Simulation summary

According to BEEF-vdW, Sr2Pd3ZnSi4 (space group C222) has a N(E) within ~0.4 eV of EF of 0.415 states/eV per atom.

At the MVS level, a Hf-for-Mo substitution in A15 Mo3Ir (doped with 16.7% hafnium) shows a N(E) within ~0.4 eV of EF of 0.963 states/eV per atom.

According to LDA, ordered CuS0.5Te0.5 (space group P4mm) has a N(E) within ~0.4 eV of EF of 0.599 states/eV per atom.

According to GFN1-xTB (tight binding), Ge6Si5C (space group Pm) has a N(E) within ~0.4 eV of EF of 0.110 states/eV per atom.

At the GGA-PBEsol level, neutral interstitial In in InAuNiSn (space group P3m1) (36-atom supercell) shows a N(E) within ~0.4 eV of EF of 0.432 states/eV per atom.

According to r²SCAN, a Zn-for-Mn substitution in MnFePd3Ni3 (space group P4mm) (1/4 substitution) has a N(E) within ~0.4 eV of EF of 0.569 states/eV per atom, a degree of spin polarisation around EF of -46.35 %, a total magnetic moment per cell of 35.97 μB and a highest spin moment of any atom of 3.938 μB.

According to GGA-PBEsol, Sn substituting for Ga (5-fold site) in La2ZnGa3Al4 (space group P-4m2) (1 in 12) has a N(E) within ~0.4 eV of EF of 0.419 states/eV per atom.

According to r²SCAN, Sn substituting for Cr (site 2 of 2) in RhCr3S6 (space group R-3) (1 in 9) has a N(E) within ~0.4 eV of EF of 0.173 states/eV per atom, a degree of spin polarisation around EF of -31.19 %, a total magnetic moment per cell of 5.117 μB and a highest spin moment of any atom of 3.031 μB.